{"formula": "InNi3", "sg": "Pm-3m, no. 221", "case": "uniaxial [110] strain of +1%", "xc": "r²SCAN", "V/N [Å³/atom]": 12.7}
{"formula": "V2CAs2", "sg": "C2/m, no. 12", "xc": "HSE06+D3(BJ)", "V/N [Å³/atom]": 13.5}
{"formula": "Cs4TlCl5", "sg": "I4", "xc": "GGA-PBEsol", "V/N [Å³/atom]": 39.2}
{"formula": "NbCsCl6", "sg": "R-3, no. 148", "case": "under an applied pressure of 6 GPa", "xc": "HSE", "V/N [Å³/atom]": 23.9}